CsNaTe (space group P4/nmm)
functional: DFT (r2SCAN)
ion-clamped dielectric constant (r²SCAN): 3.97

WMo$_{2}$Se$_{4}$S$_{2}$ (space group P3m1)
functional: DFT (r2SCAN)
ion-clamped dielectric constant (r²SCAN): 12.12

TlInO$_{2}$ (space group R$\bar{3}$m)
functional: DFT (r2SCAN)
ion-clamped dielectric constant (r²SCAN): 7.50

Ac$_{2}$O$_{2}$Te (space group P$\bar{3}$m1)
functional: DFT (r2SCAN)
ion-clamped dielectric constant (r²SCAN): 5.30